According to DFT (PBEsol), B at the Σ3 (112)[1-10] symmetric tilt grain boundary in fcc Rh (1.41 solute atoms per nm²) (remark: the same calculation in r2SCAN missed its lab check) has a segregation energy from its most stable site in bulk Rh (negative if bound) (most stable site) of -1.25 eV.